amorphous In-Ga-Zn oxide (In:Ga:Zn = 3:1:1), In atom (bonded to 5 O; 3.43 Å from the defect) at an O vacancy holding one H (charge -1; as H on metal; the missing O was bonded to 2 In and 1 Ga; nearest metals In at 2.0 Å, Ga at 2.2 Å, In at 2.3 Å, In at 3.4 Å and Ga at 3.6 Å) by DFT-r2SCAN (remark: not checked against measurements; a learned potential made the glass; metals trap two of the electrons, and in HSE06 such forms are almost never as stable as charge +1; without the cell's charged background, about 0.2 eV higher per unit of positive charge; with the core hole its sign may differ) => In 1s XPS binding energy shift (initial-state approximation) referenced to the mean of all In sites in the defect-free film 0.63 eV, initial-state In 1s core-level binding energy shift relative to the same atom in the defect-free structure 0.32 eV
amorphous Ta2O5 with 4.7 OH per nm², reaction O-AlMe2* + H2O → O-AlMe(OH)* + CH4 (co-reactant's ligand exchange; following O-H* + AlMe3 → O-AlMe2* + CH4; the grafted Al is bonded to one O and one OH of the surface), 1.27 nm² cell by HSE06-D3(BJ)//r2SCAN+rVV10 (remark: r2SCAN+rVV10 missed its lab check on barriers; a lower path may exist; one patch of a glass that a learned potential made) => ΔE‡ relative to the adsorbed reactants 1.10 eV, ETS relative to the separated reactants 0.24 eV, ΔE‡_rev (from an intermediate) 1.79 eV
Si, Fe_i–C_Si, net spin 3 μB at charge +1 and 2 μB at charge 0, in a metastable form at charge +1 by DFT-HSE06 (remark: the pair isn't bound at some charges; such energies were too low in their lab check) => vertical emission energy for radiative capture of an electron by the defect in charge state +1 0.30 eV, vertical photoionization energy for electron emission from charge state 0 0.52 eV, vertical emission energy for radiative capture of a hole by the defect in charge state 0 0.62 eV, vertical hole photoionization energy of the defect in charge state +1 0.84 eV
substitutional Mg on Si sites at the (131) twin boundary in C54 TiSi2, 1.37 solute atoms per nm², with a the shortest axis and c the longest by LAK + Landauer transport (remark: the same calculation in r2SCAN missed its lab check on pure metals' clean boundaries; may not be converged) => additional specific resistance due to the solute -0.23 fΩ m², area-normalized resistance 1.67 fΩ m², average probability of electron reflection 51.3 %, G/A (Landauer) 0.3062 ×10¹⁵ S/m²
a parallel bilayer of GaS in AbbA BccB stacking, at -2% biaxial strain, sites lettered from the bottom, anions in capitals by r2SCAN+rVV10 (remark: not checked against measurements) => distance from the top atomic plane of the lower layer to the bottom atomic plane of the upper layer 3.219 Å, electrostatic potential of the top vacuum region relative to the bottom one -12.3 mV, frequency of the shearing vibration between rigid layers 15.3 cm-1, ω_LBM (rigid layers) 29.4 cm-1, atom-averaged electrostatic potential of the upper layer minus that of the lower layer -12.3 mV, net number of electrons transferred per unit area from the lower layer to the upper layer 0.50 ×10¹² cm⁻²
clean Ge(001)-2×1, reaction AsH3(g) → AsH2* + H* (dissociative adsorption; AsH2 goes to the Ge atom and H to the P atom) at the two atoms of one dimer (bare Ge and bare P), 2.56 nm² cell by r2SCAN+rVV10 (remark: not checked against measurements) => E(product) − E(separated reactants) -1.49 eV
I2(a) → 2 I(a), RhAl(110), Al/Rh termination by RPBE//rev-vdW-DF2 (remark: no saddle, as the path falls straight to the products; a reactant or product has no intact minimum) => apparent barrier along the proposed path, referenced to the gas-phase reactant -0.94 eV
the reaction AlH2(dmap)* → AlH(dmap)* + H* on Al-terminated Ni2Al3(10-11), dmap: 1-dimethylamino-2-propoxide by harmonic transition-state theory on RPBE//rev-vdW-DF2 => log₁₀ of the forward rate constant kf (s⁻¹) at 200 °C 8.8, log₁₀ of the forward rate constant kf (s⁻¹) at 300 °C 9.6, log₁₀ of the forward rate constant kf (s⁻¹) at 400 °C 10.2, log10 of the reverse rate constant in s⁻¹ at 300 °C, per site at unit coverages 8.6, log10 of the reactive sticking probability at 300 °C 0.0